First-principles data

## a-SiO₂ (4.1 OH/nm²), reaction O-H* + MoO2Br2 → O-MoO2Br* + HBr at a full inhibitor layer of (dimethylamino)trimethylsilane (bound by SiMe3(NMe2) + H* → SiC3H9* + C2H7N; 2.8 per nm²), less one molecule per cell,, in-plane cell area 1.45 nm², pressure of the gas 10 Pa
transition-state theory on r2SCAN+rVV10 results
remark: not checked against measurements; one patch of a glass that a learned potential made; the slab has a lower form; with estimated vibrations
Arrhenius activation energy of the reaction from the adsorbed state at 400 °C: 0.66 eV
log10 of the pre-exponential factor for the reaction from the adsorbed state in s⁻¹ at 400 °C: 12.7
log10 k_fwd (k_fwd in s⁻¹, adsorbed reactant) at 400 °C: 7.7
log10 of the reverse rate constant in s⁻¹ at 400 °C: 9.1
EA (Arrhenius) for volatile product desorption at 400 °C: 0.29 eV
log10 of the frequency factor for desorption of the gaseous product in s⁻¹ at 400 °C: 14.7